Calculated properties

Formula	Space group	System	Method	Remark	Result
C6Ca	R-3m, rhombohedral	zirconium at the calcium position, substituted fraction x = 1/8	vdW-DF2	-	density of states within about 0.4 eV of the Fermi level 0.195 states/eV per atom
breyite (CaO3Si)	P-1, triclinic	zirconium at the calcium position (site 2 of 3), substituted fraction x = 1/6	r2SCAN	doubtful: two programs disagree under PBEsol	largest spin moment on one atom 1.261 μB
CCrNNb	R3m, rhombohedral	-	PBEsol+DMFT	-	largest lasting moment of a d shell in the paramagnet 1.653 μB; largest instantaneous moment of a d shell 2.407 μB
Sb2Se5Sn	P1, triclinic	-	SCAN0	-	calculated band gap 3.13 eV